Crystal	Space group	Case	Method	Remark	Result
(101) AgAl₃ surface	P4/nmm, No. 129	film 11.3 angstroms in thickness	HLE17	doubtful	DOS within ~0.2 eV of EF 0.385 states/eV per atom
Mo3SnS6Se2	P3m1	P substituting for S (site 2 of 6), 1 in 18	r2SCAN+rVV10	-	DOS within ~0.4 eV of EF 0.114 states/eV per atom
Ni₃Sb₄O₆F₆	I4̄3m, No. 217	nitrogen at the oxygen position, 1/12 substitution	r2SCAN+rVV10	not the ground state; doubtful: the run may have ended in a false, metastable or unconverged electronic or spin state	calculated largest energy gap near the Fermi level 1.381 eV; calculated energy gap between occupied and unoccupied states 0.271 eV
Ru5Sn7	I4mm	-	HSE06	-	E_form -0.17 eV atom⁻¹
(101) Fe₂CoPd₃ surface	P4/mmm, No. 123	film 10.3 angstroms in thickness	vdW-DF-cx	doubtful: it includes the strain energy of another functional's geometry	surface energy σ 2.48 J/m^2
Ba2Al4Si3Ge	P-4m2	-	optB88-vdW	-	DOS within ~0.4 eV of EF 0.331 states/eV per atom
Au₂Ga₅	-	(001)-oriented film, thickness ≈ 10 Å, indices referred to the ordered cell, Cu substituted for the outermost Au	LDA	-	vacuum work function 4.36 eV
Ca₅NbO₆	C2/m, No. 12	-	OFR2	-	DOS within ~0.4 eV of EF 0.508 states/eV per atom
MoSi2-type Cr₂Al	-	rhenium at the chromium position, 1/18 substitution	vdW-DF-cx	-	DOS within ~0.4 eV of EF 0.754 states/eV per atom
Bi₆Se₄S₂Te₃	P1̄, No. 2	-	B3LYP	-	calculated VBM–CBM gap 1.88 eV
MnTa2F12	P-1	sheet, 1 layer	rVV10	-	net magnetization 0.33 Bohr magnetons per atom
Y2Sc3	I4/mmm	W substituting for Sc (next to 8 Sc and 4 Y), 1 in 15	HSEsol	-	DOS within ~0.4 eV of EF 1.242 states/eV per atom
sillimanite (Al₂SiO₅)	-	lithium at the aluminum position (4-fold site), 1/8 substitution	HSE06	-	a 7.711 Å; unit cell dimension b 5.791 Å; c lattice constant 7.502 Å; average nearest-neighbor distance at the 4-coordinate dopant site 1.852 Å; change in average atomic volume 0.773 %
YMnVSi₂	I4̄m2, No. 119	-	r²SCAN	doubtful	net magnetization 0.16 Bohr magnetons per atom
AlB2-type magnesium diboride	P6/mmm, No. 191	arsenic at the magnesium position, 1/18 substitution	vdW-DF3-opt1	-	DOS within ~0.4 eV of EF 0.226 states/eV per atom
CoNiCuSi	F4̄3m, No. 216	neutral silicon-on-nickel antisite, 32-atom cell, chemical potentials of the pure elements	r²SCAN	-	E_f 1.58 eV
(100) ordered Sn₀.₂₅Ge₀.₇₅ surface	P2/m, No. 10	13.6 Å film with H-terminated surfaces	PET-OMat-S (machine-learned potential)	doubtful: a label or description may not fit the structure that was computed	surface energy referenced to the bulk and molecular H₂ 0.226 J/m^2
(110) Mg₅ZnO₆ surface	P4̄m2, No. 115	film 4.0 angstroms in thickness	HSE06	-	calculated minimum direct band gap 2.892 eV
Y₃Pd₃Ag₂	P6₃/mcm, No. 193	neutral vacant silver site, 32-atom cell, chemical potentials of the pure elements	rev-vdW-DF2	doubtful: it includes the strain energy of another functional's geometry	E_f 1.25 eV
Hf₃Ge₂	P4/mbm, No. 127	ruthenium at the germanium position, 1/12 substitution	optPBE-vdW	doubtful: it includes the strain energy of another functional's geometry	substitutional energy 1.12 eV
Hf₃Nb₆Al₅Hg	Cmmm, No. 65	short dopant–dopant distance	MACE-MPA-0 (machine-learned potential)	-	E_int of the pair (< 0 for attraction) -0.231 eV
Sc₃Cu	Immm, No. 71	neutral vacant scandium site (14-fold site), cell size N_atoms = 36	PBEsol	-	DOS within ~0.4 eV of EF 1.252 states/eV per atom
NiO	Fm-3m	Au substituting for Ni, 3.7% Au	HSE06	not the ground state	calculated energy gap between occupied and unoccupied states 0.000 eV; total spin moment ms of the cell 51 μ_B; maximum local spin moment 1.744 μ_B
Pt₃B	P6₃22, No. 182	phosphorus at the boron position, 1/6 substitution	optPBE-vdW	doubtful	substitutional energy 0.17 eV
VNi₃	P6₃/mmc, No. 194	-	r²SCAN	-	E_form -0.20 eV atom⁻¹
Rb2HOCl	P21/m	(010) surface, 8.8 Å film	r²SCAN	-	conduction band minimum below the vacuum level 1.04 eV
InSbTe2	R-3m	-	HSE06	-	calculated energy gap between occupied and unoccupied states 0.000 eV
(112̄0) V₂GaC surface	R3m, No. 160	film 5.8 angstroms in thickness	PBEsol	-	vacuum work function 3.75 eV
(010) ordered Cd₀.₂₅Zn₀.₇₅Se₀.₅Te₀.₅ surface	Cm, No. 8	film 10.5 angstroms in thickness	HSE06	-	average nearest-neighbor distance ⟨dNN⟩ 2.505 Å; film thickness measured between the outermost atomic centers 9.132 Å; shortest nearest-neighbor distance 2.379 Å
Zr3Ti3Au2	Pmm2	neutral Au vacancy (site 1 of 2), 32-atom cell, from the pure elements	WC	doubtful: it includes the strain energy of another functional's geometry	E_f 4.41 eV
wurtz-stannite copper zinc silicon sulfide	-	iodine at the sulfur position (site 1 of 3), dopant: I, 3.12%	LDA	doubtful: the moment doesn't fit the electron count, so bands are partly filled on this k-mesh	total spin moment ms of the cell 0.750 μ_B; maximum local spin moment 0.359 μ_B
(100) ZrNb₂C₂ surface	Immm, No. 71	film 9.7 angstroms in thickness	HSEsol	-	DOS within ~0.2 eV of EF 0.308 states/eV per atom